DFT results

Crystal  Case  Theory  Result
gaseous Si2HCl5⁻  doublet, anion of: pentachlorodisilane  ωB97X-D3(BJ)  minimum bond length d_min(Si–Cl) 2.102 Å; greatest internuclear distance among the silicon–chlorine bonds 2.162 Å; distance between bonded silicon and hydrogen atoms 1.488 Å; Si–Si distance 2.365 Å
gaseous Si3Cl8⁺  doublet, cation of: octachlorotrisilane  ωB97X-D3(BJ)  minimum bond length d_min(Si–Cl) 1.992 Å; greatest internuclear distance among the silicon–chlorine bonds 1.998 Å; Si–Si bond length 2.441 Å